Computed values

According to ωB97X-D3(BJ), the transition state of the gas-phase abstraction Ni(dmap)2 + H → Ni(CH3N(CH3)CHCH(CH3)O)(dmap) + H2 (doublet path; dmap: 1-dimethylamino-2-propoxide) (remark: spin-contaminated) has a d(C–H) of the breaking bond of 1.37 Å, a C-H Mayer bond order (breaking bond) of 0.45, a forming H–H bond length of 0.96 Å and a Mayer bond-order index for the developing H-H bond of 0.52.
According to optB88-vdW//rev-vdW-DF2, an adlayer of atomic N on N-terminated ε-TaN(10-11) (1.12 nm² cell) (remark: not checked against measurements; lies above a mixture of thinner and denser layers in rev-vdW-DF2) has a mean formation energy per adsorbate at 5.4 per nm², against N2(g) of -0.81 eV.
According to harmonic transition-state theory on optB88-vdW//rev-vdW-DF2, the H dissociation step SiH3OC(CH3)(CHC(CH3)(O))(ad) → SiH2OC(CH3)(CHC(CH3)(O))(ad) + H(ad) on the Si-terminated RhSi(011) slab (MnP-type bulk cell with b < a < c) (remark: the same calculation in rev-vdW-DF2 missed its lab check on barriers; a lower, chelated state may have been missed; the saddle is mainly another motion than the bond's breaking) has a log10(k1/s⁻¹), forward step, T = 200 °C of 12.1, a log10(k1/s⁻¹), forward step, T = 300 °C of 12.2 and a log10(k1/s⁻¹), forward step, T = 400 °C of 12.3.
At the r²SCAN-D4//ωB97X-D3(BJ) level, the gas-phase dissociation WCp(NO) → WCp + NO (remark: not checked against measurements; a ground state's spin is unsure; a structure keeps a stray imaginary mode) shows a dissociation energy at 0 K of 4.29 eV.
At the r2SCAN level, an In atom (bonded to 5 O; 2.88 Å from the defect) at an O vacancy holding one H (charge +1; as H on metal; the missing O was bonded to 3 In; nearest metals In at 2.1 Å, In at 2.2 Å, In at 2.9 Å, In at 3.5 Å and Zn at 3.6 Å) in amorphous In-Zn oxide (In:Zn = 1:5) (remark: such values missed their lab check, which had only other elements; a learned potential made the glass) shows a ¹¹⁵In quadrupole coupling C_Q (eQV_zz/h) of 270 MHz and an EFG asymmetry parameter η of 0.34.
According to RPBE ΔSCF on r²SCAN+rVV10 geometries, a surface Ti atom (bonded to 5 N, and to Ru of the adsorbate; 0.1 Å above the adsorbate-free surface's top heavy atom) beside the adsorbed product of the step Ru(dmbd)(CO)3 → Ru(dmbd)(CO)2* + CO* (dmbd = 2,3-dimethylbutadiene) on clean (100)-oriented TiN surface (coverage 0.86 per nm²) (remark: its lab check passed, but had no case like this; the product may have lower forms) has a Ti 2p3/2 binding energy shift relative to the substrate peak of 0.32 eV.
According to TASK, interstitial hydrogen near the interface between Si3N4 and Si(001) (4.3 Å into the amorphous Si3N4 from interface 2, bonded to 1 N at charge +1, bonded to 1 Si at charge -1) (remark: one site in one model; shallow levels aren't counted) has a stable defect charge at EF − EV = 0, with EV that of Si of 1 e and an equilibrium charge state at EF = EC in Si of -1 e.
At the r2SCAN level, a Ga atom (with a share of the trapped electrons; neighbours O at 1.88, 1.89 and 1.90 Å; nearest metal Ga at 2.48 Å; 1.66 Å from the defect) at an O vacancy holding one H (charge -1; as H on metal; the missing O was bonded to 1 In and 2 Ga; nearest metals Ga at 1.5 Å, Ga at 1.7 Å, In at 2.7 Å, Zn at 3.1 Å and In at 3.5 Å) in amorphous phase of In-Ga-Zn-O with 1:3:2 cation stoichiometry (remark: such values missed their lab check; a learned potential made the glass; metals trap two of the electrons, and in HSE06 such forms are almost never as stable as charge +1) shows a ⁷¹Ga quadrupole coupling constant (C_Q) of -19.8 MHz and an EFG asymmetry parameter η of 0.28.